First-principles data

At the r²SCAN level, the O atom (of those within 4 Å) whose 1s level changes most at an O vacancy holding one H (charge -1; with two electrons trapped on metals) in reduced-density amorphous InGaZnO4 (ρ = 5.24 g cm⁻³) (remark: such values missed their lab check; a learned potential made the glass; some sites may ionize in a larger cell; some sites include a lasting rearrangement of the glass; most sites are probably less stable than at charge +1) shows a ¹⁷O C_Q magnitude (mean of the 3 sites with 1 In and 2 Ga neighbors) of 4.31 MHz and a size of the quadrupole coupling C_Q of ¹⁷O (mean over the 4 sites where it's bonded to 1 In, 1 Ga and 1 Zn) of 4.76 MHz.